rev-vdW-DF2 run on clean (2 × 1) Si(001) surface, band of the bend of GeH bonded to three Si (2 modes per cell) at the reacting site after the step GeH4(g) → GeH3* + H* (at neighbouring atoms of two dimers in one row (bare Ge and bare Ge)), 2.4 nm² cell (remark: the product may have lower forms) finished: intensity-weighted mean harmonic frequency = 544 cm⁻¹